According to r²SCAN+rVV10, Pb2SiS4 (P21/c) has a mean refractive index change per unit pressure of 104.84 10⁻³ per GPa, a max. stress optical coefficient (SOC) of 60.4 per TPa, a max. AOFM for longitudinal acoustic waves of 414.46 10⁻¹⁵ s³/kg and a maximum Brillouin figure of merit n⁷p²/(ρv) of 5394.5 10⁻⁹ m² s/kg.
According to HSE06+D3, Ga16W2O24Se3S (Pm) has a total magnetic moment per atom of 0.00 μ_B/atom.
In experiments on ZrSiO4 (zircon, I41/amd), the thermal conductivity is 0.0401 W/(cm K) (single crystal, in the basal plane, 318.7 K, natural crystal with some impurity). According to r2SCAN, scheelite-type zirconium(IV) silicate (temperature: 300) has a r2SCAN Boltzmann-transport lattice thermal conductivity κ_l along the best-conducting direction at room temperature of 18.45 W/m·K, an isotopically pure average lattice thermal conductivity at room temperature (r2SCAN, BTE) of 16.73 W/m·K, a four-phonon scattering rate of heat-carrying phonons normalized to their total rate at room temperature (Boltzmann equation, r2SCAN functional) of 2.0 %, a κ-weighted median phonon MFP (r2SCAN, BTE, 300 K) of 54.5 nm, a r2SCAN phonon thermal conductivity in the a direction at room temperature from Boltzmann transport theory of 18.45 W/m·K and a κ_ph(300 K) parallel to b from the Peierls–Boltzmann equation at the r²SCAN level of 18.45 W/m·K.
According to HSE06, NaInS2 (R-3m) has an enthalpy of formation of -1.00 eV per atom.